Computed values

r2SCAN + spin-orbit coupling predicts that electrons in LuVO4 (space group Cmcm) has a S at carrier concentration 1e+18 cm⁻³ and T = 600 K of -638 μV K⁻¹, a S at carrier concentration 1e+19 cm⁻³ and T = 600 K of -440 μV K⁻¹, a S at carrier concentration 1e+20 cm⁻³ and T = 600 K of -248 μV K⁻¹ and a S at carrier concentration 1e+21 cm⁻³ and T = 600 K of -99 μV K⁻¹. HSE06 + spin-orbit coupling predicts that HgCd2O3 (space group R-3m) has an intrinsic Seebeck coefficient at 900 K of -460 μV K⁻¹.